Calculations on a surface O atom (bonded to H and Al, and to Al of the adsorbate; 0.5 Å below the adsorbate-free surface's top heavy atom) beside the adsorbed product of the step O-H* + AlMe3 → O-AlMe2* + CH4 on amorphous Al2O3 with 7.2 OH groups/nm² (0.90 nm⁻² coverage) with r2SCAN ΔSCF on r2SCAN+rVV10 geometries (remark: its lab check passed, but had no case like this; one small patch, and a learned potential made the glass; the surface is metastable, as it has a lower form; the product may have lower forms) yield a BE(O 1s) relative to E_vac of the surface prior to adsorption (single-line experimental calibration) of 538.16 eV, a ΔEB(O 1s) relative to the substrate line of 2.13 eV, an initial-state component of the O 1s binding energy shift with respect to the substrate line of 1.16 eV and a ΔBE_final(O 1s) vs. substrate peak of 0.97 eV.

With r2SCAN on HSE06 geometries, we obtain for Be on Al's site next to Ge on Al's site in wurtzite AlN (P63mc) (charge +1, spin 1/2, about C1 symmetry, nucleus: Ge with 4 N at 1.87 to 1.88 Å, part of the defect, 3.75 Å from the atom with the most spin) (remark: the isotropic part lacks core polarization) an isotropic component of the germanium-73 hyperfine tensor of 0.65 MHz and an anisotropic ⁷³Ge hyperfine coupling constant b (A∥ = a + 2b) of -0.06 MHz.